According to r2SCAN ΔSCF on r2SCAN+rVV10 geometries, a surface Al atom (bonded to 3 O, and to O of the adsorbate; 0.5 Å above the adsorbate-free surface's top heavy atom) beside intact adsorbed CF3COOH on bare α-Al2O3 (0001) substrate (coverage 0.73 per nm²) (remark: its lab check passed, but had no case like this; at best metastable, as a reacted form is lower; a bond of the surface opens) has an Al 2p3/2 binding energy shift relative to the substrate peak of 0.00 eV, a ΔBE_initial(Al 2p3/2) vs. substrate peak of -0.46 eV and a screening component of the substrate-referenced aluminum 2p3/2 binding-energy shift of 0.46 eV.